DFT results

DFT-PBEsol predicts that Ag diffusion along the coincidence interface of Cu(111) with Si-terminated 3C-SiC(111) (periodic interface cell with 13:9 surface cells, 13.9° between the lattices, SiC strain -1.4% × -1.4%) (remark: the same calculation in r2SCAN missed its lab check; an idealized interface) has a migration barrier of the pair of substitutional Ag and a vacancy on Cu sites (along [-101]) of 0.74 eV and a migration barrier of the pair of substitutional Ag and a vacancy on Cu sites (along [1-21]) of 0.74 eV. DFT (r2SCAN) gives (110) cleavage of ZnCu [Pm-3m, no. 221] (separated between two adjacent mixed Cu–Zn layers, originally 2.06 Å apart) a rigid separation energy (at a rigid opening of 1.05 Å) of 1.638 J/m², a rigid separation energy (at a rigid opening of 1.4 Å) of 2.070 J/m², a rigid separation energy (at a rigid opening of 1.9 Å) of 2.418 J/m², a rigid separation energy (at a rigid opening of 2.6 Å) of 2.610 J/m², a rigid separation energy (at a rigid opening of 3.6 Å) of 2.698 J/m² and a rigid separation energy (rigidly separated, far apart) of 2.717 J/m². ωB97M-V//ωB97X-D3(BJ) predicts that the gas-phase reaction SiCl3(CH2CH2CH3) + Si(NH2)(OSiH3)3 → SiCl2(NH2)(CH2CH2CH3) + SiCl(OSiH3)3 (second reactant: a molecular model of an amino group on oxide; surface modeled: silicon oxynitride) (remark: not checked against measurements) has a Gibbs energy of reaction at 100 °C and 1 bar of -4.9 kJ/mol, a Gibbs energy of reaction at 200 °C and 1 bar of -4.9 kJ/mol, a Gibbs energy of reaction at 300 °C and 1 bar of -4.9 kJ/mol and a Gibbs energy of reaction at 400 °C and 1 bar of -4.8 kJ/mol. r2SCAN+rVV10 predicts that the reaction AsH2C(CH3)3(g) + Cl* → AsHC(CH3)3* + HCl(g) (exchange with a surface group; the molecule's H atom bonds to the surface group's Cl atom, and the rest of the molecule stays on the surface) at a surface Ga atom on GaAs(111)A-2×2, otherwise clean (neighbouring As atom carrying H, lateral cell area 1.66 nm²) (remark: not checked against measurements) has an adsorption energy before reaction (negative if bound) of -1.01 eV, a reaction energy (from the separated reactants to the separated products) of 0.86 eV, a reaction energy (from the separated reactants to the adsorbed products, before desorption) of 0.61 eV and a desorption energy of the gaseous product of 0.25 eV.